Simulation summary

crystal; symmetry; functional; atomic volume [Å^3/atom]
GeCSi₄; P1̄; PET-OMAD-S (machine-learned potential); 16.6